First-principles data

Formula  Case  Method  Remark  Result
bare Ru(101̄0) slab  MoCl5 adsorbed on a full inhibitor layer of aniline (bound by aniline → C6H6N* + ½ H2; 3.3 per nm²), less one molecule per cell,, surface cell area 0.92 nm²  r2SCAN+rVV10  r2SCAN+rVV10's magnetism here may be an artefact  shortest chlorine–hydrogen distance, from the molecule to an inhibitor 2.44 Å; d_min(Cl_molecule–Ru_surface) 2.44 Å; precursor Mo height above the top non-hydrogen atom of the undisturbed layer 1.9 Å; net Bader charge on the adsorbed molecule -0.93 e
bare W(110) slab  MoCl5 adsorbed on a full inhibitor layer of imidazole (bound by imidazole → C3H3N2* + ½ H2; 6.1 per nm²), less one molecule per cell,, surface cell area 1.48 nm²  r2SCAN+rVV10  the adsorbed precursor is ionized, so this holds only at about one per cell; the inhibitors move aside, over an unknown barrier  shortest chlorine–hydrogen distance, from the molecule to an inhibitor 2.22 Å; precursor Mo height above the top non-hydrogen atom of the undisturbed layer 1.7 Å; net Bader charge on the adsorbed molecule -1.54 e
clean (100) surface of TiN  MoCl5 adsorbed on a full inhibitor layer of butanoic acid (bound by nPrCOOH → C4H7O2* + ½ H2; 5.6 per nm²), less one molecule per cell,, surface cell area 1.78 nm²  r2SCAN+rVV10  it binds more strongly between the inhibitors; the adsorbed precursor is ionized, so this holds only at about one per cell  shortest chlorine–hydrogen distance, from the molecule to an inhibitor 2.64 Å; precursor Mo height above the top non-hydrogen atom of the undisturbed layer 0.8 Å; net Bader charge on the adsorbed molecule -0.86 e
a-Al₂O₃ with a surface OH coverage of 7.2 per nm²  MoCl5 adsorbed on a full inhibitor layer of pinacolborane (bound by HBpin + H* → BC6H12O2* + H2; 2.7 per nm²), surface cell area 1.11 nm²  r2SCAN+rVV10  one patch of a glass that a learned potential made; the slab has a lower form  shortest chlorine–hydrogen distance, from the molecule to an inhibitor 2.88 Å; precursor Mo height above the top non-hydrogen atom of the undisturbed layer 0.5 Å; net Bader charge on the adsorbed molecule -0.01 e